DFT results

[HSE06 on r²SCAN geometries] amorphous InGaZnO4, O atom (bonded to 2 In and 1 Ga; 3.76 Å from the defect) at an O vacancy (charge 0; the missing O was bonded to 2 In and 2 Zn; nearest metals In at 1.7 Å, Zn at 1.8 Å, In at 2.4 Å, Ga at 3.0 Å and Zn at 3.5 Å) (remark: such values missed their lab check; a learned potential made the glass; includes a lasting rearrangement of the glass): C_Q (e²qQ/h) of ¹⁷O = 5.22 MHz